Computed values

We ran an optimally tuned hybrid (PBE-based) on ZnInAsTe [Pmn21] and found that its tuned short-range Fock exchange fraction α is 31.8 % and its spatial spread of the Wannier orbital on which the hybrid functional is tuned is 3.49 Å².
When TaO(AsO4) [Cmc21] is calculated with an optimally tuned hybrid (PBE-based), the tuned short-range Fock exchange fraction α is 24.3 % and the spatial spread of the Wannier orbital on which the hybrid functional is tuned is 1.10 Å².
When ordered Ge0.25Si0.75O2 [P3221] is calculated with an optimally tuned hybrid (PBE-based), the tuned short-range Fock exchange fraction α is 35.7 % and the spatial spread of the Wannier orbital on which the hybrid functional is tuned is 1.36 Å².
When Cs6RbSiAs7S15 [P1] is calculated with an optimally tuned hybrid (PBE-based), the tuned short-range Fock exchange fraction α is 31.1 % and the spatial spread of the Wannier orbital on which the hybrid functional is tuned is 2.25 Å².
When Mg2Sn2AsP3 [C2] is calculated with an optimally tuned hybrid (PBE-based), the tuned short-range Fock exchange fraction α is 23.5 % and the spatial spread of the Wannier orbital on which the hybrid functional is tuned is 2.91 Å².
We ran an optimally tuned hybrid (PBE-based) on GeSi11As [Cm] and found that its tuned short-range Fock exchange fraction α is 5.8 % and its spatial spread of the Wannier orbital on which the hybrid functional is tuned is 5.62 Å².
When BiGaSe3 [Ama2] is calculated with an optimally tuned hybrid (PBE-based), the tuned short-range Fock exchange fraction α is 24.6 % and the spatial spread of the Wannier orbital on which the hybrid functional is tuned is 3.67 Å².
We ran an optimally tuned hybrid (PBE-based) on Ga2TaSbO8 [C2/c] and found that its tuned short-range Fock exchange fraction α is 25.9 % and its spatial spread of the Wannier orbital on which the hybrid functional is tuned is 0.92 Å².
We ran an optimally tuned hybrid (PBE-based) on BaSc2Te4 [Cmcm] and found that its tuned short-range Fock exchange fraction α is 32.3 % and its spatial spread of the Wannier orbital on which the hybrid functional is tuned is 3.65 Å².
We ran an optimally tuned hybrid (PBE-based) on CdIn2SiP4 [I-4] and found that its tuned short-range Fock exchange fraction α is 22.5 % and its spatial spread of the Wannier orbital on which the hybrid functional is tuned is 3.52 Å².
When BiAsO4 [I41/amd] is calculated with an optimally tuned hybrid (PBE-based), the tuned short-range Fock exchange fraction α is 25.8 % and the spatial spread of the Wannier orbital on which the hybrid functional is tuned is 0.91 Å².
We ran an optimally tuned hybrid (PBE-based) on Pb2(PO4)I [P21/c] and found that its tuned short-range Fock exchange fraction α is 41.2 % and its spatial spread of the Wannier orbital on which the hybrid functional is tuned is 2.99 Å².
We ran an optimally tuned hybrid (PBE-based) on Ba5Sb2O2 [P4/mmm] and found that its tuned short-range Fock exchange fraction α is 31.5 % and its spatial spread of the Wannier orbital on which the hybrid functional is tuned is 4.78 Å².
When In8SeS5Cl6 [P31m] is calculated with an optimally tuned hybrid (PBE-based), the tuned short-range Fock exchange fraction α is 31.0 % and the spatial spread of the Wannier orbital on which the hybrid functional is tuned is 2.91 Å².
We ran an optimally tuned hybrid (PBE-based) on GeTa2O6 [Cc] and found that its tuned short-range Fock exchange fraction α is 30.8 % and its spatial spread of the Wannier orbital on which the hybrid functional is tuned is 3.10 Å².
We ran an optimally tuned hybrid (PBE-based) on Mg4CdTe5 [I-4] and found that its tuned short-range Fock exchange fraction α is 40.7 % and its spatial spread of the Wannier orbital on which the hybrid functional is tuned is 2.91 Å².
We ran an optimally tuned hybrid (PBE-based) on CaY2HfSe6 [C2/m] and found that its tuned short-range Fock exchange fraction α is 35.3 % and its spatial spread of the Wannier orbital on which the hybrid functional is tuned is 2.54 Å².
When PdGaF7 [P-1] is calculated with an optimally tuned hybrid (PBE-based), the tuned short-range Fock exchange fraction α is 42.3 % and the spatial spread of the Wannier orbital on which the hybrid functional is tuned is 0.58 Å².
We ran an optimally tuned hybrid (PBE-based) on MgIn2SeS3 [P41] and found that its tuned short-range Fock exchange fraction α is 30.2 % and its spatial spread of the Wannier orbital on which the hybrid functional is tuned is 1.96 Å².
When Mg3CdIn8S16 [P2/m] is calculated with an optimally tuned hybrid (PBE-based), the tuned short-range Fock exchange fraction α is 30.2 % and the spatial spread of the Wannier orbital on which the hybrid functional is tuned is 1.96 Å².
We ran an optimally tuned hybrid (PBE-based) on RbCu2PaS4 [Ama2] and found that its tuned short-range Fock exchange fraction α is 28.6 % and its spatial spread of the Wannier orbital on which the hybrid functional is tuned is 2.22 Å².
We ran an optimally tuned hybrid (PBE-based) on CsGaTe2 [I4/mcm] and found that its tuned short-range Fock exchange fraction α is 33.7 % and its spatial spread of the Wannier orbital on which the hybrid functional is tuned is 3.35 Å².
When Li3Ag2AuGa6O12 [C2/m] is calculated with an optimally tuned hybrid (PBE-based), the tuned short-range Fock exchange fraction α is 28.6 % and the spatial spread of the Wannier orbital on which the hybrid functional is tuned is 1.63 Å².
We ran an optimally tuned hybrid (PBE-based) on Li3TaO4 [Pmn21] and found that its tuned short-range Fock exchange fraction α is 29.9 % and its spatial spread of the Wannier orbital on which the hybrid functional is tuned is 1.00 Å².
When Ba3Sr3Be2O8 [P-6] is calculated with an optimally tuned hybrid (PBE-based), the tuned short-range Fock exchange fraction α is 24.5 % and the spatial spread of the Wannier orbital on which the hybrid functional is tuned is 1.68 Å².
When Li8TlPb2BiO12 [P2] is calculated with an optimally tuned hybrid (PBE-based), the tuned short-range Fock exchange fraction α is 23.6 % and the spatial spread of the Wannier orbital on which the hybrid functional is tuned is 0.97 Å².
We ran an optimally tuned hybrid (PBE-based) on PbCd7Be8Te16 [P-4] and found that its tuned short-range Fock exchange fraction α is 30.6 % and its spatial spread of the Wannier orbital on which the hybrid functional is tuned is 4.71 Å².
We ran an optimally tuned hybrid (PBE-based) on Nb9O21(PO4) [I-4] and found that its tuned short-range Fock exchange fraction α is 20.0 % and its spatial spread of the Wannier orbital on which the hybrid functional is tuned is 1.28 Å².
We ran an optimally tuned hybrid (PBE-based) on NaCdAlP2 [P2/m] and found that its tuned short-range Fock exchange fraction α is 22.1 % and its spatial spread of the Wannier orbital on which the hybrid functional is tuned is 3.68 Å².
When Ca2GaSbO6 [P21/c] is calculated with an optimally tuned hybrid (PBE-based), the tuned short-range Fock exchange fraction α is 26.9 % and the spatial spread of the Wannier orbital on which the hybrid functional is tuned is 0.98 Å².
When AgCu2TaTe4 [P-42m] is calculated with an optimally tuned hybrid (PBE-based), the tuned short-range Fock exchange fraction α is 25.2 % and the spatial spread of the Wannier orbital on which the hybrid functional is tuned is 3.54 Å².
When bismuthinite (Bi2S3) [Pnma] is calculated with an optimally tuned hybrid (PBE-based), the tuned short-range Fock exchange fraction α is 19.4 % and the spatial spread of the Wannier orbital on which the hybrid functional is tuned is 3.12 Å².